PBEsol run on cubic La-Th-Co compound LaThCo4 (space group F-43m, no. 216) finished: density = 11.17 g/cm³, energy above competing phases = 15 meV/atom, states at Fermi level = 1.08 per eV per atom
r2SCAN run on Ta4Nb4Mo (space group I4/mmm) finished: density = 12.43 g/cm³, energy above competing phases = 6 meV/atom, cohesive energy = 7.03 eV/atom, states at Fermi level = 1.13 per eV per atom
rev-vdW-DF2 run on alpha-Al2O3 finished: density = 3.91 g/cm³, energy above competing phases = -295 meV/atom [experiment: density 3.98 g/cm³ (corundum)]
r2SCAN+rVV10 run on orthorhombic cadmium arsenide (CdAs2) (space group Pna21, no. 33) finished: density = 5.37 g/cm³, energy above competing phases = 24 meV/atom, cohesive energy = 2.59 eV/atom [experiment: CdAs2 (tetragonal, I4122): density 5.88 g/cm³]
r2SCAN run on cubic lutetium cobalt oxide (Lu2Co2O7) (space group Fd-3m, no. 227) finished: density = 8.44 g/cm³, energy above competing phases = 13 meV/atom, cohesive energy = 5.83 eV/atom
r2SCAN run on orthorhombic hafnium aluminum carbide (Hf3AlC) (space group Cmcm, no. 63) finished: density = 11.03 g/cm³, energy above competing phases = -10 meV/atom, cohesive energy = 6.74 eV/atom, states at Fermi level = 0.48 per eV per atom
r2SCAN run on NiAs-type MnSb (space group P63/mmc) finished: density = 6.77 g/cm³, energy above competing phases = -36 meV/atom, cohesive energy = 3.11 eV/atom, states at Fermi level = 0.41 per eV per atom [experiment: density 6.9 g/cm³]
HSE06 run on Cu2InSe2S (space group P-3m1) finished: density = 5.29 g/cm³, energy above competing phases = 100 meV/atom
r2SCAN+rVV10 run on orthorhombic strontium bismuth sulfide (Sr2Bi2S5) (space group Pnma, no. 62) finished: density = 5.36 g/cm³, energy above competing phases = 21 meV/atom, cohesive energy = 4.06 eV/atom
r2SCAN+rVV10 run on cubic cesium zirconium chloride (Cs2ZrCl6) (space group Fm-3m, no. 225) finished: density = 3.44 g/cm³, energy above competing phases = -161 meV/atom, cohesive energy = 4.09 eV/atom [experiment: density 3.33 g/cm³ (cubic)]
r2SCAN run on tetragonal gallium osmium oxide (GaOsO4) (space group I41md, no. 109) finished: density = 8.61 g/cm³, energy above competing phases = 4 meV/atom, cohesive energy = 5.22 eV/atom, states at Fermi level = 0.03 per eV per atom
r2SCAN run on rhombohedral tantalum carbide (Ta3C) (space group R-3m, no. 166) finished: density = 15.30 g/cm³, energy above competing phases = 98 meV/atom, cohesive energy = 8.30 eV/atom, states at Fermi level = 0.44 per eV per atom
r2SCAN run on LiPdCdIn (space group F-43m) finished: density = 8.20 g/cm³, energy above competing phases = -22 meV/atom, cohesive energy = 2.78 eV/atom, states at Fermi level = 0.28 per eV per atom
r2SCAN run on CaZn (space group Cmcm) finished: density = 3.35 g/cm³, energy above competing phases = -4 meV/atom, cohesive energy = 2.03 eV/atom, states at Fermi level = 0.75 per eV per atom [experiment: density 3.23 g/cm³ (CrB type, X-ray density, X-ray diffraction)]
r2SCAN run on monoclinic ZnBeGe2N4 (space group Pc, no. 7) finished: density = 5.59 g/cm³, energy above competing phases = 23 meV/atom, cohesive energy = 4.55 eV/atom
r2SCAN run on orthorhombic terbium gallium telluride (Tb2GaTe) (space group Cmcm, no. 63) finished: density = 8.03 g/cm³, energy above competing phases = 7 meV/atom, states at Fermi level = 0.63 per eV per atom